## bare Ru(0001), surface Ru atom (bonded to 9 Ru, and to N of the adsorbate; 0.1 Å above the adsorbate-free surface's top heavy atom; one of 3 alike) beside intact adsorbed NH, coverage 0.99 per nm²
r²SCAN+rVV10 results
shortest bond length Ru-Ru: 2.59 Å
longest bond length Ru-Ru: 2.87 Å
bond length Ru-N (to the adsorbate): 2.00 Å